DFT results

(100) Sc₂Cu₂Zn₃ surface (C2/m), film 4.2 angstroms in thickness; DFT (r2SCAN); theoretical band gap: 0.0 eV
(11-20) MgPbSSe surface (P-6m2), film 6.0 angstroms in thickness; SCAN; valence band maximum below the vacuum level: 5.1 eV
Ca3SeC3 (P-6m2), (11-20) surface, 10.1 Å film; hybrid DFT (HSE06); theoretical band gap: 1.2 eV
HgBr₂ (P-3m1), two-dimensional structure, 2L; HSE06+D3; CBM depth below vacuum: 4.8 eV
InAl₃N₃P (Pm), Sb incorporated on the P sublattice, 1 of 4 replaced; DFT (r2SCAN); cell parameter a: 5.638 angstrom; b lattice parameter: 3.389 angstrom; unit-cell parameter c: 5.890 angstrom; mean dopant-site bond length (CN = 4): 2.494 angstrom; volumetric strain based on volume per atom: 2.517 %
CoAl₅ (P-3m1); DFT (r2SCAN); cell parameter a: 2.789 angstrom; unit-cell parameter c: 13.04 angstrom; ρ: 3.663 g/cm³; mean NN distance: 2.619 angstrom; smallest interatomic separation: 2.450 angstrom
SrVO3 (P21/m), (010) surface, 7.9 Å film; HSEsol; net spin moment: 0.2 Bohr magnetons per atom
Pd2Si (P-62m); DFT (r2SCAN); cell parameter a: 6.495 angstrom; unit-cell parameter c: 3.474 angstrom; vs experiment: a = 6.493 Å (Fe2P type)
MgYPt₂Si₂ (P-3m1); DFT (PBEsol); minimum optical phonon frequency ω_min at the Γ point (imaginary modes negative): 82.54 cm⁻¹
(11-20) Ge₃Si₂C surface (P3m1), film 9.2 angstroms in thickness; hybrid DFT (HSE06); theoretical band gap: 0.2 eV
TaMoSe₂Te₂ (P3m1), As incorporated on the Te sublattice (site 1 of 4), 1 of 12 replaced; hybrid DFT (HSE06) (remark: doubtful: it includes the strain energy of another functional's geometry); substitutional energy: 0.9 eV
CaB2H8 (P42/m), Ba substituting for Ca, 1 in 4; AM05; substitutional energy: -0.3 eV
La₃Y₂ScTe₆ (C2/m); DFT-LDA; near-Fermi-level density of states (DOS, window half-width ≈ 0.4 eV): 0.634 states/eV per atom
Sc₈Si₄CN (Cmmm); DFT (PBEsol); volume: 18 Å^3/atom
BaAg₂Sb₂ (Cmme), Sr incorporated on the Ba sublattice, 1 of 6 replaced; PET-OMat-S (machine-learned potential); substitutional energy: 0.3 eV
Nb₃Se₅ (P1), neutral Nb vacancy (site 5 of 6), niobium-rich, 48 atoms/cell; OFR2 (remark: doubtful: it includes the strain energy of another functional's geometry); formation energy E_f: 3.7 eV